MACE-MPA-0 (machine-learned potential) gives Mn2TiMoO7 (space group Cm) a lowest optical phonon at the zone centre (negative if imaginary) of 88.39 cm⁻¹.